Computed values

Formula; System; Functional; Remark; O 1s binding energy shift without final-state effects, relative to the O average in the defect-free film [eV]; Initial-state chemical shift of the O 1s XPS binding energy from the same atom's defect-free value [eV]
amorphous InGaZnO4; "O atom (bonded to 2 In, 1 Ga and 1 Zn; 2.94 Å from the defect) at an O vacancy holding one H (charge -1; as H on metal; the missing O was bonded to 2 In, 1 Ga and 1 Zn; nearest metals In at 2.1 Å, Ga at 2.1 Å, Zn at 2.2 Å, In at 2.3 Å and Zn at 3.3 Å)"; DFT-r2SCAN; "not checked against measurements; a learned potential made the glass; it may ionize in a larger cell; metals trap two of the electrons, and in HSE06 such forms are almost never as stable as charge +1; without the cell's charged background, about 0.2 eV higher per unit of positive charge; with the core hole its sign may differ"; 0.52; -0.10